DFT results

formula  space group  case  functional  calculated band gap [eV]
Hf2SnGeO8  Cmmm  -  r²SCAN+rVV10  2.6
BaMg2As2O8  R-3  at 1.5 GPa  HSE06  5.7